Calculated properties

compound  case  functional  remark  activation energy of the vacancy hop relative to Ti's own (barrier difference less binding) [eV]
Zn atom occupying an Ti site in amorphous Ti42Si8N50  averaged over sites  RPBE on r2SCAN geometries  not checked against measurements; a learned potential made the glass; other atoms move most in some hops; sites were chosen for an easy hop of the host's atom  -0.89